Simulation summary

PBEsol run on Sb2Al2N3P [P3m1] finished: lowest ω_opt(Γ) (< 0 if imaginary) = -67.89 cm^-1
r²SCAN run on AlTi5 [#187], under 10 GPa pressure finished: lowest ω_opt(Γ) (< 0 if imaginary) = 83.13 cm^-1
r²SCAN run on NaSe (sodium diselenide) [#64] (remark: doubtful: it relaxed to a cell whose proportions differ from the given one's by over 8%) finished: lowest ω_opt(Γ) (< 0 if imaginary) = 42.95 cm^-1, mean high-frequency relative permittivity = 4.894, mean long-wavelength refractive index = 2.212
r²SCAN run on corundum-type gallium oxide, ε_biax = +2% in the (10-10) plane finished: lowest ω_opt(Γ) (< 0 if imaginary) = 146.9 cm^-1, average κ_L at 300 K = 11.28 W/(m K), lattice contribution to the thermal conductivity normal to the c axis at 300 K = 10.52 W/(m K), c-axis lattice thermal conductivity at 300 K = 12.80 W/(m K), κ_l,avg (300 K, no isotope scattering) = 11.35 W/(m K); vs experiment: unstrained Ga2O3 (β, C2/m): thermal conductivity = 0.2 W/(cm K), thermal conductivity = 21 W/(m K)
PBEsol run on AsGa3InN3 [#8] finished: lowest ω_opt(Γ) (< 0 if imaginary) = 68.23 cm^-1
PBEsol run on TlAlMo2O8 (thallium aluminum molybdate) [#164] finished: lowest ω_opt(Γ) (< 0 if imaginary) = 26.85 cm^-1, mean high-frequency relative permittivity = 3.450, mean long-wavelength refractive index = 1.857
HSE06 run on Al2In2P3Sb [#160], ε_biax = +1% in the (11-20) plane finished: lowest ω_opt(Γ) (< 0 if imaginary) = 46.80 cm^-1
PET-OMat-S (machine-learned potential) run on CoFe2Ir6 [#162], ε_biax = +3% in the (0001) plane finished: lowest ω_opt(Γ) (< 0 if imaginary) = 77.66 cm^-1
HSEsol run on MgNb2Ni3 [P4/mmm], +0.8% biaxial strain in the (001) plane finished: lowest ω_opt(Γ) (< 0 if imaginary) = 96.78 cm^-1
r²SCAN run on Cd3MgS2Te2 [#156], under 6 GPa pressure finished: lowest ω_opt(Γ) (< 0 if imaginary) = 14.26 cm^-1
PBEsol run on NiSiZr [#186] finished: lowest ω_opt(Γ) (< 0 if imaginary) = 155.1 cm^-1
r²SCAN run on Ba2O6SnZr [#225], under 3 GPa pressure finished: lowest ω_opt(Γ) (< 0 if imaginary) = 78.19 cm^-1, mean high-frequency relative permittivity = 4.265, mean long-wavelength refractive index = 2.065, refractive index difference n_e − n_o = 0.000
HSE06 run on CdZn2STe2 [I-4m2], -1.5% uniaxial strain along [001] finished: lowest ω_opt(Γ) (< 0 if imaginary) = 41.39 cm^-1
PBEsol run on CdCo3N [#221] finished: lowest ω_opt(Γ) (< 0 if imaginary) = 152.5 cm^-1
PET-OMat-S (machine-learned potential) run on MoP4TaZr2 [#25] finished: lowest ω_opt(Γ) (< 0 if imaginary) = 70.70 cm^-1
PBEsol run on Rh2TaZr [#123] finished: lowest ω_opt(Γ) (< 0 if imaginary) = 99.85 cm^-1
LDA run on hcp Au [P63/mmc], +0.5% uniaxial strain along [11-20] finished: lowest ω_opt(Γ) (< 0 if imaginary) = 30.24 cm^-1
PET-MAD-S 1.6 (machine-learned potential) run on AuCaPdZn [#160] finished: lowest ω_opt(Γ) (< 0 if imaginary) = 77.05 cm^-1
PET-OMat-S (machine-learned potential) run on L21-AlNi2Ti finished: lowest ω_opt(Γ) (< 0 if imaginary) = 107.4 cm^-1
GAM run on AlInPSb [#17] finished: lowest ω_opt(Γ) (< 0 if imaginary) = 58.96 cm^-1
PBEsol run on In2MgO6Sn [#146], under uniaxial strain of -0.5% in the [1-100] direction finished: lowest ω_opt(Γ) (< 0 if imaginary) = 133.4 cm^-1, mean high-frequency relative permittivity = 4.503, mean long-wavelength refractive index = 2.122
r²SCAN run on Pb4SSe3 [P4/mmm] finished: lowest ω_opt(Γ) (< 0 if imaginary) = -43.29 cm^-1
PBEsol run on B4Ga3Sb7 [#160] (remark: metallic, and in good metals electrons carry most of the heat; the lattice part leaves out scattering by electrons, so may be too high) finished: lowest ω_opt(Γ) (< 0 if imaginary) = 30.09 cm^-1, average κ_L at 300 K = 18.78 W/(m K), lattice contribution to the thermal conductivity normal to the c axis at 300 K = 22.89 W/(m K), c-axis lattice thermal conductivity at 300 K = 10.57 W/(m K), κ_l,avg (300 K, no isotope scattering) = 19.49 W/(m K)
CHGNet 0.3.0 (machine-learned potential) run on hexagonal cadmium telluride, under uniaxial strain of -0.5% in the [0001] direction finished: lowest ω_opt(Γ) (< 0 if imaginary) = 16.77 cm^-1
PBEsol run on hexagonal diamond Si [P63/mmc], +1.5% biaxial strain in the (0001) plane, other dimensions held finished: lowest ω_opt(Γ) (< 0 if imaginary) = 97.08 cm^-1
r²SCAN run on GaNbO4 (gallium niobate) [#216] finished: lowest ω_opt(Γ) (< 0 if imaginary) = 12.41 cm^-1, mean high-frequency relative permittivity = 2.351, mean long-wavelength refractive index = 1.533, refractive index difference n_e − n_o = 0.000
rVV10 run on O2SSiZn [#26], under 4 GPa pressure finished: lowest ω_opt(Γ) (< 0 if imaginary) = 79.68 cm^-1
PBEsol run on AlCaSr [#129], with the lattice vectors of SrCaZn finished: lowest ω_opt(Γ) (< 0 if imaginary) = 78.16 cm^-1
HSE12 run on Ge2MgPtSr [#119] finished: lowest ω_opt(Γ) (< 0 if imaginary) = 76.97 cm^-1
HSE06 run on BrIK2 [#166] finished: lowest ω_opt(Γ) (< 0 if imaginary) = 55.84 cm^-1
PET-MAD-S 1.6 (machine-learned potential) run on AgCa2Cl6Li [#146] finished: lowest ω_opt(Γ) (< 0 if imaginary) = 56.21 cm^-1
HSE06 run on Y2CuAl [Fm-3m] finished: lowest ω_opt(Γ) (< 0 if imaginary) = 70.17 cm^-1